Calculated properties

crystal & system & theory & remark & result \\
\hline
an O vacancy with added 2 H near the interface of amorphous HfO2 on amorphous In3GaZn2O8 & 2.9 Å into the amorphous In3GaZn2O8 from interface 1 & HISS & one site in one model; includes a wider rearrangement of the stack; a lower structure may be missing; not checked against measurements & binding energy (positive if bound) relative to 2 free H atoms (charge +2 before and after) 5.31 eV \\
O-deficient site (V_O) with 2 H added, close to the a-Al$_2$O$_3$/a-InGaZn$_4$O$_7$ interface & 0.4 Å into the amorphous Al2O3 from interface 2 & HISS & one site in one model; a nearby site is lower; a lower state of another sort isn't counted; includes a wider rearrangement of the stack; an unsure charge correction; a lower structure may be missing; the passivant doesn't stay bonded at the defect; not checked against measurements & binding energy (positive if bound) relative to 2 free H atoms (Fermi level at the VBM of amorphous InGaZn4O7) 11.17 eV; binding energy (positive if bound) relative to 2 free H atoms (Fermi level at mid-gap of amorphous InGaZn4O7) 7.78 eV \\
complex of one oxygen vacancy and 2 additional hydrogen atoms near the boundary between an amorphous Al$_2$O$_3$ film and bixbyite-phase In$_2$O$_3$(001) & 7.3 Å into the bixbyite In2O3 from interface 1 & HSE06 & one site in one model; the passivant doesn't stay bonded at the defect; an unsure charge correction; not checked against measurements & binding energy (positive if bound) relative to 2 free H atoms (Fermi level at the VBM of bixbyite In2O3) 9.58 eV; binding energy (positive if bound) relative to 2 free H atoms (Fermi level at mid-gap of bixbyite In2O3) 6.97 eV \\
an O vacancy with added 2 H near the interface of amorphous Al2O3 on amorphous InGaZnO4 & 5.1 Å into the amorphous Al2O3 from interface 1 & r2SCAN & one site in one model; a nearby site is lower; a lower state of another sort isn't counted; a lower structure may be missing; not checked against measurements & binding energy (positive if bound) relative to 2 free H atoms (charge +2 before and after) 5.76 eV; binding energy (positive if bound) relative to 2 free H atoms (Fermi level at the CBM of amorphous InGaZnO4) 5.76 eV \\
O-deficient site (V_O) with 2 H added, close to the a-HfO$_2$/a-InGa$_3$Zn$_2$O$_8$ interface & 0.2 Å into the amorphous HfO2 from interface 1 & HSE06 & one site in one model; includes a wider rearrangement of the stack; a lower structure may be missing; not checked against measurements & binding energy (positive if bound) relative to 2 free H atoms (charge +2 before and after) 4.11 eV \\
O-deficient site (V_O) with 2 H added, close to the a-SiO$_2$/a-InGaZnO$_4$ interface & 2.2 Å into the amorphous InGaZnO4 from interface 1 & r2SCAN & one site in one model; a lower structure may be missing; the passivant doesn't stay bonded at the defect; includes a wider rearrangement of the stack; an unsure charge correction; not checked against measurements & binding energy (positive if bound) relative to 2 free H atoms (Fermi level at the VBM of amorphous InGaZnO4) 9.70 eV; binding energy (positive if bound) relative to 2 free H atoms (Fermi level at mid-gap of amorphous InGaZnO4) 8.19 eV; binding energy (positive if bound) relative to 2 free H atoms (Fermi level at the CBM of amorphous InGaZnO4) 6.68 eV \\
2 H added to a Ga vacancy near the interface of a-Al$_2$O$_3$ deposited on a-InGa$_3$Zn$_2$O$_8$ & 2.2 Å into the amorphous InGa3Zn2O8 from interface 1 & HSE06 & one site in one model; the defect moves or rebonds away from this site; not checked against measurements & binding energy (positive if bound) relative to 2 free H atoms (Fermi level at the CBM of amorphous InGa3Zn2O8) 6.59 eV \\
an O vacancy with added 2 H near the interface of amorphous HfO2 on amorphous InGaZn4O7 & 0.2 Å into the amorphous HfO2 from interface 1 & r2SCAN & one site in one model; the defect moves or rebonds away from this site; a lower structure may be missing; a nearby site is lower; a lower state of another sort isn't counted; includes a wider rearrangement of the stack; not checked against measurements & binding energy (positive if bound) relative to 2 free H atoms (charge +2 before and after) 3.94 eV \\